Calculations on IrSn2 (space group Fm-3m) (+1.5% biaxial strain in the (110) plane) with PET-MAD-S 1.6 (machine-learned potential) yield an energy relative to the unstrained structure of 4.145 meV/atom and a mean in-plane stress (negative in compression) of 1.995 GPa.
Calculations on tetragonal SrSnO$_3$ (space group I4/mcm) (+1.5% biaxial strain in the (001) plane) with GGA-PBEsol yield an energy relative to the unstrained structure of 4.599 meV/atom and a mean in-plane stress (negative in compression) of 3.892 GPa.